{"formula": "Ba2LaZrO6", "sg": "C2/m", "xc": "r2SCAN", "ρλ along the worst axis [×10⁻¹⁶ Ω m²]": 33.1, "degree of spin polarization of the current [%]": -100}